DFT results

Compound, Functional, Remark, Result
"crystal of GaN with magnesium doping of 10^17.4 per cm³, thermally annealed at 1100 °C following 1100 °C growth at anion share 1 under hydrogen at 10^0 bar", r2SCAN, "hydrogen from H2 or its compound with the anion, whichever gives it the lower chemical potential", Fermi level at 300 K 0.196 eV; acceptor level 0.218 eV
"ZnO (dopant: Li, doping density: 10^18/cm³, growth: 1100 °C at anion share 0.8)", r2SCAN, -, Fermi level at 300 K 0.177 eV; acceptor level 0.234 eV; log10 of the compensating charge per cm³ 13.09; supersaturation -1.14 eV